Q: What does DFT-HSE06 give for Pb7PtI16 [C2/m]?
A: The computed band gap is 1.84 eV.